Nb$_2$VS$_4$ in Pnnm
functional: r2SCAN
shear modulus: 77 GPa
Young modulus: 184 GPa

K$_3$ScBr$_6$ in P2$_1$/c
functional: r²SCAN+rVV10
enthalpy of formation: -1.99 eV per atom

CaW$_3$N$_6$ in P6$_3$/mcm
functional: r2SCAN
enthalpy of formation: -0.43 eV per atom

TiSi39C40 in Cm
functional: r2SCAN
crystal density: 3.24 g/cm3
formation energy with respect to competing phases: 29 meV atom⁻¹
cohesive energy: 6.43 eV per atom